Computed values

HfZrFe$_{4}$ (F-43m) was studied in r2SCAN, quasi-harmonic to first order, where its mean linear thermal expansion coefficient at 300 K from r2SCAN equals 7.93 10⁻⁶/K, its r²SCAN mean coefficient of linear thermal expansion (CLTE) between 300 and 1000 K equals 8.4 10⁻⁶/K, its average Grüneisen parameter at 300 K (r2SCAN) equals 1.29 and its (∂P/∂T)_V at 300 K (r2SCAN) equals 3.40 MPa/K.